{"formula": "Mo (molybdenum)", "sg": "Im-3m, cubic", "case": "Mg randomly substituted for Mo, 6.0 per 100 lattice sites", "xc": "PBEsol", "typical spacing from one magnesium atom to the closest other magnesium atom [Å]": 3.18, "typical separation of Mg from its nearest Mo neighbour [Å]": 2.74, "typical spacing from one molybdenum atom to the closest other molybdenum atom [Å]": 2.66}